* Fe7Mn2Hf3 (R-3m): r2SCAN+SOC local orbital moment on Mn for spin quantisation along the a axis -0.003 μ_B
* Al0.9Ge0.1O1.55 on gallium nitride: DFT-r2SCAN (remark: a learned potential made the glass) dielectric film density 3.108 g/cm³, ε_inf (insulator) 2.696
* amorphous Ti0.7Si0.3O2 on monolayer WS2: r2SCAN with hybrid band edges (remark: a learned potential made the glass; this method failed its lab check) conduction band discontinuity (Ti0.7Si0.3O2 relative to WS2) 0.658 eV
* ZrGeTe4 (Cmc21), H_i: DD-RSH-CAM (-/+) thermodynamic transition level above the valence band edge 0.18 eV, (-/+) thermodynamic transition level below the conduction band edge 0.50 eV
* Ir3YP (I4mm): DFT-r2SCAN width of the hyperbolic frequency range 0.00 eV
* Hf2ON2 (P1), O on N's site, site 1a at 0.98 0.2 0.92, in the growth that favours it most: r2SCAN with HSE06 band edges (remark: further charges may be stable) formation energy (EF = Eg/2) -0.42 eV
* Cu2CaO4 (I41/a), Ca_i, in equilibrium with the phases into which the crystal would decompose: r2SCAN with HSE06 band edges formation energy E_f of the defect with charge +2 for a Fermi level at the top of the valence band 1.88 eV
* Ga3AuPd (Immm): DFT-r2SCAN Au quadrupolar coupling constant CQ (absolute value) 80.5 MHz, Au NQR frequency ν_NQR (highest line) 42.6 MHz